Formula  Case  Method  Remark  Result
Cl-terminated Si(001)-(2×1) under +3.0% in-plane strain  reaction GeH4(g) + Cl* → H* + GeH3Cl(g) (exchange with a surface group; the two bonds swap partners) at a surface Si atom, 2.51 nm² cell  HSE06-D3(BJ)//r2SCAN+rVV10  not checked against measurements  adsorption energy before reaction (negative if bound) -0.16 eV; reaction energy with both reactants and products at infinite separation 0.29 eV; E_rxn with the gaseous product still adsorbed, relative to the separated reactants 0.03 eV; E_des of the gaseous product 0.26 eV
α-cristobalite SiO2(101) with 4.9 single silanols per nm²  reaction O-Hf(C5H5)(NMe2)2* + H → O-Hf(C5H5)(NMe2)(NMeCH2)* + H2 (hydrogen abstraction by a radical; following O-H* + HfCp(NMe2)3 → O-Hf(C5H5)(NMe2)2* + HNMe2; the grafted Hf is bonded to one O of the surface), 1.63 nm² cell  rev-vdW-DF2//r2SCAN+rVV10  not checked against measurements  adsorption energy before reaction (negative if bound) -0.11 eV; reaction energy with both reactants and products at infinite separation -0.79 eV; E_rxn with the gaseous product still adsorbed, relative to the separated reactants -0.84 eV; E_des of the gaseous product 0.05 eV
4H-SiC(0001) with bilayer-height steps and H termination away from the reaction site  reaction SiH3Cl(g) → SiH3* + Cl* (dissociative adsorption; SiH3 goes to the C atom and Cl to the Si atom) at an atom of a step's edge and a top atom bonded to it (bare C and bare Si), 2.62 nm² cell  ωB97M-V//r2SCAN+rVV10  not checked against measurements  adsorption energy before reaction (negative if bound) -0.85 eV; reaction energy with the separated reactants as the zero of energy, to the product -2.99 eV
β-Si3N4(0001) with 6.0 NH2 and 6.0 NH per nm²  etch step (*N)2(*NH)SiF + H(g) → (*N)2SiF• + *NH2 (H• breaking the Si-N back bond (to *NH), from the N side), 1.50 nm² cell  HSE06-D3(BJ)//r2SCAN+rVV10 with a ωB97M-V cluster correction  not checked against measurements  adsorption energy before reaction (negative if bound) 0.02 eV
Cl-covered Si(001)-2×1  reaction SiH3(g) + Cl* → SiH3Cl(g) (abstraction by a radical) at a surface Ge atom next to Ge, 2.36 nm² cell  HSE06-D3(BJ)//r2SCAN+rVV10  not checked against measurements  adsorption energy before reaction (negative if bound) -0.19 eV; reaction energy with both reactants and products at infinite separation -1.01 eV; E_rxn with the gaseous product still adsorbed, relative to the separated reactants -1.35 eV; E_des of the gaseous product 0.33 eV
F-covered monoclinic HfO2(-111), 18.3 F atoms/nm²  ligand transfer F* + SOCl2 → Cl* + SOFCl, which hands Cl to a top Hf atom (originally bonded to 5 F and 3 O), 1.31 nm² cell  RPBE//r2SCAN+rVV10  not checked against measurements; the starting site has a lower form; the surface is metastable, as it has a lower form  adsorption energy before reaction (negative if bound) 0.44 eV